DFT results

the B_Si substitution at the CSL Σ5 (310)[001] symmetric tilt boundary in CaF2-structured NiSi₂ (substituting on the most open Si site, one solute atom per 0.92 nm²) was studied in r2SCAN meta-GGA (remark: not checked against measurements), where its solute segregation energy, referenced to a substitutional site in bulk NiSi₂ (negative values favour segregation) equals -0.98 eV. Within r2SCAN meta-GGA, C substituting for Si at the coincidence interface of Si-terminated NiSi2(111) with Ti-terminated TiN(111) (substituting on the most compressed Si site, one solute atom per 0.88 nm², matched at 7:12 surface cells, rotated by 10.9°, TiN strained by -2.8% and -2.8%) (remark: not checked against measurements; an idealized interface, with no sites tried inside the TiN; the solute relaxes over 1 Å off that site) is found to have a solute segregation energy, referenced to a substitutional site in bulk NiSi₂ (negative values favour segregation) of -1.13 eV.